Simulation summary

TaAg3Se4 (P-43m) by r2SCAN+rVV10 -> atomic volume 29 Å^3/atom